Calculated properties

| crystal | space group | system | functional | remark | result |
|---|---|---|---|---|---|
| C15 ZrW2 | - | - | r²SCAN | - | frequency of the lowest Γ-point optical mode (negative values denote imaginary frequencies) 141.1 cm^-1 |
| MgZnSn2O6 | R3 | - | SevenNet-0+D3(BJ) (machine-learned potential) | - | bulk modulus K 152 GPa |
| tetragonal HfVS4 | #119 | at p = 5 GPa | GGA-PBEsol | - | density of states within about 0.2 eV of the Fermi energy 0.485 states/eV per atom; spin polarisation in the vicinity of the Fermi level 16.14 %; largest local spin magnetic moment μ_spin 0.332 μB |
| monoclinic Sr9Mg2Gd2Si10 | #12 | - | PBE+U | - | formation energy from the elements -0.41 eV per atom |
| tetragonal Mn6NiAlC2 | #123 | - | GGA-PBEsol | - | magnetic moment per atom 0.96 μB per atom |
| Al2PAs | R3m | -3.6% biaxial strain in the (11-20) plane | GW (G0W0@PBE) | - | computed VBM–CBM gap 1.47 eV |
| NiCoIn | P63/mmc | at 16 GPa | revPBE | doubtful | largest local spin magnetic moment μ_spin 0.441 μB |
| orthorhombic Zn2SeTe | #31 | - | GGA-PBEsol | - | electron effective mass 0.09 mₑ |
| orthorhombic Ru3Ag | #71 | - | PET-MAD-S 1.6 (machine-learned potential) | without LO-TO splitting | maximum zone-center phonon frequency (no LO-TO splitting) 266 cm^-1 |
| monoclinic Nb2MoGeSi5 | #8 | - | GGA-PBEsol | - | D_calc 6.374 g/cm³; average nearest-neighbor distance ⟨d_NN⟩ 2.643 Å; a-axis length 8.734 Å; unit-cell parameter b 3.249 Å; lattice parameter c 9.784 Å; conventional unit-cell parameter β 111.8 ° |
| orthorhombic CdSn5Se6 | #35 | under uniaxial strain of +1% in the [010] direction | DFT-LDA | - | computed VBM–CBM gap 0.00 eV |
| tetragonal Ba2TiSnO6 | #123 | +1% biaxial strain in (001), no Poisson relaxation | GGA-PBEsol | - | energy difference ΔE with respect to the unstrained lattice 2.838 meV atom⁻¹; average in-plane stress (σ_xx + σ_yy)/2 (tensile > 0) 3.658 GPa |
| orthorhombic ZrTa2Si2Ge | #65 | at p = 15 GPa | GGA-PBE | - | a-axis length 3.600 Å; unit-cell parameter b 4.574 Å; lattice parameter c 11.34 Å; D_calc 10.35 g/cm³; average nearest-neighbor distance ⟨d_NN⟩ 2.581 Å; average nearest-neighbor distance at the 12-coordinate Ta site 2.819 Å |
| orthorhombic InGa4P5 | #44 | - | GGA-PBE | - | cell volume per atom 21.9 Å³/atom |
| orthorhombic Pb2Zr2Se3Te3 | #38 | - | DFT-LDA | doubtful: it includes the strain energy of another functional's geometry | formation energy from the elements -0.64 eV per atom |
| monoclinic W2Mo2S7Se | #6 | under biaxial strain of -1.6% in the (001) plane | vdW-DF2 | doubtful | electron effective mass 0.73 mₑ |